{"compound": "CaPdSi", "space_group": "P2_1/c", "method": "r2SCAN", "bulk elastic modulus [GPa]": 67}
{"compound": "FeCo7", "space_group": "Fm-3m", "method": "r2SCAN", "bulk elastic modulus [GPa]": 206}
{"compound": "HgBe2Te3", "space_group": "Cc", "method": "r²SCAN+rVV10", "bulk elastic modulus [GPa]": 54}
{"compound": "Sc6Te2Se", "space_group": "C2/m", "method": "r²SCAN+rVV10", "bulk elastic modulus [GPa]": 76}
{"compound": "Sc2Se2S", "space_group": "C2/m", "method": "r2SCAN", "bulk elastic modulus [GPa]": 55}
{"compound": "SrSi2", "space_group": "Pnma", "observed": "SrSi2 (SrSi2 type, P4332): bulk modulus = 50.3 GPa", "method": "r²SCAN+rVV10", "bulk elastic modulus [GPa]": 41}
{"compound": "SrAlSiN3", "space_group": "Pmn2_1", "method": "r²SCAN+rVV10", "bulk elastic modulus [GPa]": 174}
{"compound": "LaCu2Si2", "space_group": "I4/mmm", "method": "r2SCAN", "bulk elastic modulus [GPa]": 113}
{"compound": "Rh3ZnAl2", "space_group": "P4/mmm", "method": "r2SCAN", "bulk elastic modulus [GPa]": 209}
{"compound": "Cu2InBS4", "space_group": "I-4", "method": "r²SCAN+rVV10", "bulk elastic modulus [GPa]": 96}
{"compound": "SmIr3P", "space_group": "I4mm", "method": "r2SCAN", "bulk elastic modulus [GPa]": 221}
{"compound": "Sc6O", "space_group": "P-31m", "method": "PBEsol", "bulk elastic modulus [GPa]": 72}
{"compound": "RhHf7O16", "space_group": "P1", "method": "r2SCAN", "bulk elastic modulus [GPa]": 136}
{"compound": "Ba5V5O14", "space_group": "P-3m1", "method": "r2SCAN", "bulk elastic modulus [GPa]": 102}
{"compound": "CsScSe2", "space_group": "R-3m", "method": "r²SCAN+rVV10", "bulk elastic modulus [GPa]": 45}
{"compound": "AgCuGeTe3", "space_group": "P2_1/m", "method": "r²SCAN+rVV10", "bulk elastic modulus [GPa]": 49}
{"compound": "Fe4CoGa2", "space_group": "R-3m", "method": "r2SCAN", "bulk elastic modulus [GPa]": 147}
{"compound": "Fe7In(PO4)8", "space_group": "P1", "method": "r²SCAN+U", "bulk elastic modulus [GPa]": 7}
{"compound": "Ag5Au4Zn2", "space_group": "C2/m", "method": "r2SCAN", "bulk elastic modulus [GPa]": 123}
{"compound": "Sr2NiSi", "space_group": "R3m", "method": "r2SCAN", "bulk elastic modulus [GPa]": 25}
{"compound": "YSb3Te6", "space_group": "P2_1/m", "method": "r2SCAN", "bulk elastic modulus [GPa]": 22}
{"compound": "La2Rh2Au", "space_group": "Cmmm", "method": "r2SCAN", "bulk elastic modulus [GPa]": 79}
{"compound": "Ba3Au2", "space_group": "R-3", "method": "PBEsol", "bulk elastic modulus [GPa]": 23}
{"compound": "Ca3Cu2Zn3", "space_group": "Cmcm", "method": "r2SCAN", "bulk elastic modulus [GPa]": 49}